Simulation summary

Formula	Case	Method	Remark	Quadrupole coupling C_Q of ⁷¹Ga [MHz]
amorphous InGaZnO4 quenched at 270 K/ps	Ga atom (bonded to 5 O at 1.88 to 2.00 Å), sample 7, generated by quenching, no defect introduced	HSE06 on r2SCAN geometries	such values missed their lab check; a learned potential made the glass; the sign means little, as η is near 1	-17.6